Computed values

Calculations on the gas-phase dissociative electron attachment e⁻ + GeMeF2 → GeMeF + F⁻ with ωB97M-V//ωB97X-D3(BJ) (remark: not checked against measurements) yield a thermodynamic threshold energy at 0 K of 0.46 eV.
Calculations on the gas-phase ion-pair formation e⁻ + NbO(OMe)2 → NbO(OMe)⁺ + OCH3⁻ + e⁻ with r2SCAN-D4//ωB97X-D3(BJ) (remark: not checked against measurements) yield a thermodynamic threshold energy at 0 K of 10.27 eV.